DFT results

1. pristine CoSi2(111) terminated by a complete Si–Co–Si triple layer, surface Co atom (bonded to 7 Si, and to N of the adsorbate; 1.3 Å below the adsorbate-free surface's top heavy atom) beside intact adsorbed NO, surface coverage 0.91 nm⁻²: r²SCAN+rVV10 shortest bond length Co-Si 2.17 Å, longest bond length Co-Si 2.43 Å, bond length Co-N (to the adsorbate) 1.93 Å